r2SCAN+rVV10 predicts that one Cs atom on free-standing monolayer 1H-MoS2 with a 21.8° tilt boundary of pentagons and heptagons, with S-S bonds (at the transition state for passing through) (remark: the spin state depends on the k-mesh) has a Hirshfeld moment on Cs of 0.04 μB and a net spin magnetization of 3 μB.